Formula & Case & Functional & Remark & Result \\
\hline
H_i in a-In-Ga-Zn-O (In:Ga:Zn = 1:4:1) & 174-atom sample no. 6 & HSE06 & a learned potential made the glass; not checked against measurements; the RPA puts such levels lower in energy & depth of the (+1/-1) level below the conduction band edge with each charge state at its most stable site and only the hydride counted at -1 -0.37 eV; defect level +1/-1 below EC (positive = below the CBM), with each charge state at its minimum-energy site -0.09 eV \\
InGaZnO₄ in a low-density amorphous state at 5.24 g/cm³ & Ga atom (bonded to 4 O at 1.85 to 1.97 Å), defect-free, quenched sample 1 & LAK on r2SCAN geometries & such values missed their lab check; a learned potential made the glass & C_Q (e²qQ/h) of ⁷¹Ga -22.2 MHz \\
scission of the Si-N bond of Si(NH₂)₂(OH)-NHSiH₃ (a Si3N4 model cluster) by OH⁻ in aqueous solution & 3 further explicit waters, etchant at 1 mol/L, associative path & ωB97M-V/SMD//B3LYP-D4 & this method missed its lab check; ωB97M-V's Si-N barriers are far below those from measured etch rates & largest free energy barrier at 25 °C measured from the reactants or any preceding minimum 59.1 kJ/mol; log10 of the per-bond transition state theory rate in s⁻¹ at 25 °C in 1 M etchant 2.4; Eyring log(k2/M⁻¹ s⁻¹) per bond at 25 °C and infinite dilution 3.0 \\
elementary step Al(CH₃)F₂* + * → Al(CH₃)F* + F* on Al₃Ti(110) with Al termination & - & rev-vdW-DF2 & - & r(Al···F) of the scissile bond in the transition structure 3.15 angstrom; magnitude of the TS imaginary frequency with the slab atoms held fixed 119 1/cm; net QTAIM charge on the adsorbate in the transition state -1.43 e; change in forward activation energy on including zero-point energy -0.02 eV \\